Q: What does HSE06 hybrid DFT give for a Si dangling bond (backed by two Si and one O) with added O near the interface of HfO2/SiO2 on Si(001) (0.5 Å into the Si from interface 4, the lower (001) face of Si against SiO2) (remark: one site in one model; this method missed its lab check)?
A: The isotropic O-17 hyperfine coupling of the atom with the most spin (charge state 0) is -8.6 MHz.

Task: estimate the HSE06 hybrid DFT result for N on Si's site next to S on Si's site in diamond cubic Si in Fd-3m (charge 0, spin 1/2, about C3v symmetry, nucleus: Si with 4 Si at 2.35 to 2.36 Å, 3.84 Å from the atom with the most spin, mean of 3 alike) (remark: the cell is far too small for this state; sensitive to the k-mesh; the isotropic part lacks core polarization).
Answer: principal ²⁹Si hyperfine value (smallest in size) -12.1 MHz, principal ²⁹Si hyperfine value (middle in size) -12.2 MHz and principal ²⁹Si hyperfine value (largest in size) -13.6 MHz

Q: What does HSE06 hybrid DFT give for an O vacancy close to the o-Hf0.5Zr0.5O2(100)/a-Al2O3 heterointerface (4.6 Å into the orthorhombic Hf0.5Zr0.5O2 from interface 2, at a site bonded to 1 Hf + 2 Zr) (remark: one site in one model)?
A: The net spin moment (charge state -1) is 1 μB, the shortest distance across the vacancy, Hf-Zr (charge state -1) is 3.39 Å and the largest Hirshfeld spin of one atom, on Zr (charge state -1) is 0.24 μB.

Q: What does r²SCAN on r²SCAN+rVV10 geometries give for a C atom (bonded to 2 N, and to Ti of the surface) of intact adsorbed 1,3-dimethylimidazol-2-ylidene on hydroxylated (001) face of anatase-phase TiO2 bearing 4.7 terminal OH groups per square nanometer (coverage 0.78 per nm²) (remark: the real surface's full reconstruction is left out; at best metastable, as a reacted form is lower)?
A: The Bader charge of C (ground state) is 0.77 e, the Bader charge of C (with the core hole, counting its charge) is -0.09 e and the adsorbate's gain of Bader electrons with the core hole (which overstates the charge transfer) is 0.23.

Q: What does HSE06 on r²SCAN geometries give for a Ga atom (bonded to 5 O at 1.85 to 2.18 Å) in amorphous In-Ga oxide (In:Ga = 2:1) (defect-free, quenched sample 5) (remark: such values missed their lab check; a learned potential made the glass)?
A: The quadrupole coupling C_Q of ⁷¹Ga is 20.3 MHz.

Task: estimate the RPBE//rev-vdW-DF2 result for CH3CCH3 adspecies on the Al termination of NiAl(100) (remark: the same calculation in rev-vdW-DF2 missed its lab check).
Answer: formation energy (against CH4(g) and H2(g)) 2.47 eV

Task: estimate the LAK result for TiN(001)/a-Al2O3/TiN(001) stack with 5.2 excess O nm⁻² and an interstitial H (3.2 Å inside the electrode from interface 1, 8.6×10¹³ per cm²) (remark: one site in one model).
Answer: Bader charge of the H atom -0.42 e

Q: What does HSE06 on r²SCAN geometries give for an In atom (bonded to 5 O; to 4 O without the defect; 3.90 Å from the defect) at an O vacancy (charge 0; the missing O was bonded to 2 Ga and 1 Zn; nearest metals Ga at 0.9 Å, Ga at 2.0 Å, Zn at 2.2 Å, Zn at 2.9 Å and Ga at 3.2 Å) in amorphous indium gallium zinc oxide with an atomic ratio of In:Ga:Zn = 2:3:1 (remark: such values missed their lab check, which had only other elements; a learned potential made the glass; includes a lasting rearrangement of the glass)?
A: The quadrupole coupling C_Q of ¹¹⁵In is -288 MHz.

Q: What does harmonic transition-state theory on r²SCAN+rVV10//rev-vdW-DF2 give for CH3OH* → CH3O* + H* on Mo(321) already carrying 3.0 × 10¹⁴ (CH3)3CN/cm² (1.67 nm² cell) (remark: the same calculation in rev-vdW-DF2 missed its lab check on clean surfaces' barriers; the layer has a lower arrangement that the search missed; the search may have missed a lower arrangement of the layer; any barrier to entering the layer is left out)?
A: The log10 of the reaction probability per collision from the gas (300 °C, if the layer doesn't block it) is 0.0.

Task: estimate the RPBE-D3//r²SCAN+rVV10 result for SiMe2(NMe2)2 adsorbed on a free monolayer of WS2 (coverage 0.72 per nm², intact) (remark: not checked against measurements).
Answer: adsorption energy (negative if bound) -0.63 eV

Q: What does ωB97M-V//ωB97X-D3(BJ) give for the protolytic elimination of HF from PtF6 + CH3CH2OH to form Pt(CH3CH2O)F5 in the gas phase (remark: this method missed its lab check on transition metals' reaction enthalpies; strong spin-orbit coupling is left out)?
A: The reaction enthalpy at 298 K is -172.3 kJ/mol, the Gibbs energy of reaction at 100 °C and 1 bar is -171.5 kJ/mol, the Gibbs energy of reaction at 200 °C and 1 bar is -171.1 kJ/mol, the Gibbs energy of reaction at 300 °C and 1 bar is -170.9 kJ/mol and the Gibbs energy of reaction at 400 °C and 1 bar is -170.8 kJ/mol.

Task: estimate the PBEsol ΔSCF on r²SCAN+rVV10 geometries result for a Cl atom (in Cl3Nb; bonded to Nb, and to Si of the surface; Cl-Nb 2.91 Å, Cl-surface Si 2.13 Å) of reacted NbCl5 (split into Cl3Nb (on Ni and Si), Cl (on Si) and Cl (on Ni and Si)) on bare NiSi(010), in the setting Pnma, whose b is the shortest axis (coverage 0.89 per nm²) (remark: its lab check passed, but had no case like this; the thin slab distorts; the surface is metastable, as it has a lower form; other products may be lower).
Answer: core-level Cl 2p3/2 binding energy (from the Fermi level, calibrated to one measured line) 198.63 eV